DFT results

## Pt2Ni3Al5 (C2/m)
r2SCAN results
computed band gap: 0.0 eV

## WRh2Al (P4/mmm), +2% biaxial strain parallel to (100), zero out-of-plane strain
SCAN results
computed band gap: 0.0 eV